Calculated properties

* hydroxylated α-cristobalite SiO2(101) (single silanols, 4.9 OH/nm²), reaction Ge-O-H* + InMe3 → Ge-O-InMe2* + CH4 (next cycle's ligand exchange; following O-H* + GeCl4 → O-GeCl3* + HCl and then O-GeCl3* + H2O → O-GeCl2(OH)* + HCl and then O-GeCl2(OH)* + H2O → O-GeCl(OH)2* + HCl and then O-GeCl(OH)2* + H2O → O-Ge(OH)3* + HCl; the grafted Ge is bonded to one O of the surface), simulation box cross-sectional area: 1.63 nm2: r2SCAN+rVV10 (remark: this method missed its lab check on barriers) Ea (from the adsorbed state) 0.65 eV, energy of the activated complex with the isolated reactants taken as zero -0.26 eV, reverse activation barrier Ea,r with respect to the adsorbed products 1.57 eV, maximum rise in energy from any state to a later one on the full reaction and desorption profile 0.65 eV